Calculated properties

Be2(AsO4)(OH)·2H2O [P21/c] | r2SCAN+rVV10 | average Bader charge of Be: 1.77 e | average Bader charge of H: 0.65 e | average Bader charge of As: 2.88 e | average Bader charge of O: -1.38 e
HfCrSi [P4/nmm] | DFT (r2SCAN) | average Bader charge of Hf: 1.38 e | average Bader charge of Cr: 0.37 e | average Bader charge of Si: -1.75 e
Ca4MgB3N6 [Im-3m] | DFT (r2SCAN) | average Bader charge of Ca: 1.47 e | average Bader charge of Mg: 1.74 e | average Bader charge of B: 2.09 e | average Bader charge of N: -2.31 e
Gd2Cu2O2TeS [P4mm] | DFT (r2SCAN) | average Bader charge of Gd: 2.05 e | average Bader charge of Cu: 0.33 e | average Bader charge of O: -1.36 e | average Bader charge of Te: -0.93 e | average Bader charge of S: -1.12 e
NiPtHfO6 [P42nm] | r2SCAN+U | average Bader charge of Ni: 1.45 e | average Bader charge of Pt: 1.99 e | average Bader charge of Hf: 2.74 e | average Bader charge of O: -1.03 e
CaMgSc4O8 [R3m] | DFT (r2SCAN) | average Bader charge of Ca: 1.52 e | average Bader charge of Mg: 1.75 e | average Bader charge of Sc: 2.07 e | average Bader charge of O: -1.45 e
In2U3Se6 [C2/m] | r2SCAN+rVV10 | average Bader charge of In: 0.65 e | average Bader charge of U: 1.85 e | average Bader charge of Se: -1.14 e
YUF6 [Fm-3m] | r2SCAN+U | average Bader charge of Y: 2.42 e | average Bader charge of U: 2.42 e | average Bader charge of F: -0.81 e
ScVFe4 [F-43m] | DFT (r2SCAN) | average Bader charge of Sc: 1.48 e | average Bader charge of V: 0.72 e | average Bader charge of Fe: -0.55 e
CdBiSb [P-1] | r2SCAN+rVV10 | average Bader charge of Cd: 0.17 e | average Bader charge of Bi: 0.11 e | average Bader charge of Sb: -0.28 e
Na3YF7 [Cm] | DFT (r2SCAN) | average Bader charge of Na: 0.91 e | average Bader charge of Y: 2.37 e | average Bader charge of F: -0.73 e
Ba3MgGe2O8 [P-3m1] | DFT (r2SCAN) | average Bader charge of Ba: 1.60 e | average Bader charge of Mg: 1.78 e | average Bader charge of Ge: 2.38 e | average Bader charge of O: -1.42 e
Ag2MgSnTe4 [I-4] | r2SCAN+rVV10 | average Bader charge of Ag: 0.15 e | average Bader charge of Mg: 1.59 e | average Bader charge of Sn: 0.83 e | average Bader charge of Te: -0.68 e
LaYNpO6 [P-31c] | r2SCAN+U | average Bader charge of La: 2.26 e | average Bader charge of Y: 2.23 e | average Bader charge of Np: 2.80 e | average Bader charge of O: -1.22 e
SZO [P4mm] | DFT (r2SCAN) | average Bader charge of Sr: 1.64 e | average Bader charge of Zr: 2.65 e | average Bader charge of O: -1.43 e
Y2MnC2 [Pnma] | DFT (r2SCAN) | average Bader charge of Y: 1.65 e | average Bader charge of Mn: 0.31 e | average Bader charge of C: -1.80 e
Y12Cu5Bi [Immm] | DFT (r2SCAN) | average Bader charge of Y: 1.07 e | average Bader charge of Cu: -2.14 e | average Bader charge of Bi: -2.09 e
La3SbTe2 [C2/c] | r2SCAN+rVV10 | average Bader charge of La: 1.53 e | average Bader charge of Sb: -1.74 e | average Bader charge of Te: -1.43 e
Ca6Ag16P [Im-3m] | DFT (r2SCAN) | average Bader charge of Ca: 1.43 e | average Bader charge of Ag: -0.40 e | average Bader charge of P: -2.10 e
Gd5O4(SeO3)2Cl3 [C2/m] | DFT (r2SCAN) | average Bader charge of Gd: 2.18 e | average Bader charge of Se: 2.13 e | average Bader charge of Cl: -0.77 e | average Bader charge of O: -1.29 e
Zr2Cu2Au [P4/mbm] | DFT (r2SCAN) | average Bader charge of Zr: 1.64 e | average Bader charge of Cu: -0.98 e | average Bader charge of Au: -1.32 e
C8H5LiO4 [P21/c] | r2SCAN+rVV10 | average Bader charge of Li: 0.91 e | average Bader charge of H: 0.20 e | average Bader charge of C: 0.41 e | average Bader charge of O: -1.30 e
Y8GeP3Te4 [R-3m] | r2SCAN+rVV10 | average Bader charge of Y: 1.75 e | average Bader charge of Ge: -2.16 e | average Bader charge of P: -2.05 e | average Bader charge of Te: -1.41 e
Ra2PuS6 [P42/nmc] | r2SCAN+rVV10 | average Bader charge of Ra: 1.54 e | average Bader charge of Pu: 1.95 e | average Bader charge of S: -0.84 e
CaZn2Si2O7·H2O [Aea2] | DFT (r2SCAN) | average Bader charge of Ca: 1.68 e | average Bader charge of Zn: 1.35 e | average Bader charge of H: 0.62 e | average Bader charge of Si: 3.31 e | average Bader charge of O: -1.53 e
Ti3Pd4Sb4 [Pm] | DFT (r2SCAN) | average Bader charge of Ti: 1.36 e | average Bader charge of Pd: -0.65 e | average Bader charge of Sb: -0.37 e
YCrW2O8 [P2/c] | r2SCAN+U | average Bader charge of Y: 2.28 e | average Bader charge of Cr: 1.89 e | average Bader charge of W: 2.89 e | average Bader charge of O: -1.25 e
La2Cu5Si3 [Ibam] | DFT (r2SCAN) | average Bader charge of La: 1.55 e | average Bader charge of Cu: -0.37 e | average Bader charge of Si: -0.42 e
CaPdGa4 [Pmma] | DFT (r2SCAN) | average Bader charge of Ca: 1.36 e | average Bader charge of Pd: -1.02 e | average Bader charge of Ga: -0.08 e
RbPtPaS3 [Cmcm] | r2SCAN+rVV10 | average Bader charge of Rb: 0.82 e | average Bader charge of Pt: -0.25 e | average Bader charge of Pa: 2.21 e | average Bader charge of S: -0.93 e
YCoRuGa2 [I-4m2] | DFT (r2SCAN) | average Bader charge of Y: 1.79 e | average Bader charge of Co: -0.42 e | average Bader charge of Ru: -0.94 e | average Bader charge of Ga: -0.22 e
Ag2CuGeSe4 [I-4] | DFT (r2SCAN) | average Bader charge of Ag: 0.35 e | average Bader charge of Cu: 0.48 e | average Bader charge of Ge: 0.98 e | average Bader charge of Se: -0.54 e